MgAu2Bi (space group P4/mmm), (110) surface plane, d_slab = 9.7 Å; HSE12s; calculated energy band gap 0.00 eV
PtSbTe (space group P2_13), (001) surface plane, d_slab = 6.5 Å; rMS-RPBEl; calculated energy band gap 0.00 eV
Mn2CoSn (space group F-43m), (110) surface plane, d_slab = 4.2 Å; hybrid DFT (HSE06); calculated energy band gap 0.00 eV
ordered Hf0.5Zr0.5STe (space group P2/m), 2D sheet, thickness 1 layer; rev-vdW-DF2; calculated energy band gap 0.00 eV
K4InBr2Cl3 (space group C2/m); hybrid DFT (HSE06); calculated energy band gap 4.06 eV
ordered In0.6Al0.4P0.4As0.6 (space group Cm); hybrid DFT (HSE06); calculated energy band gap 1.43 eV
ordered Al0.5In0.5B4P3Sb2 (space group Pm); hybrid DFT (HSE06); calculated energy band gap 0.78 eV
TiTa2W8, (001) film, about 14 Å thick (on the ordered crystal's own axes); v2-sregTM; calculated energy band gap 0.00 eV
Mg2HfO4 (space group C2/m), (100) surface plane, d_slab = 10.6 Å; HISS+SOC; calculated energy band gap 6.47 eV
HfTi2VO8 (space group Immm), (010) surface plane, d_slab = 9.8 Å; HISS (remark: doubtful: the run may have ended in a false, metastable or unconverged electronic or spin state); calculated energy band gap 0.00 eV
FrTl2Cl3 (space group I4/mmm); rev-vdW-DF2; calculated energy band gap 3.15 eV
CoPd5 (space group Cmmm), (100) surface, 3.8 Å film; HSE03; calculated energy band gap 0.00 eV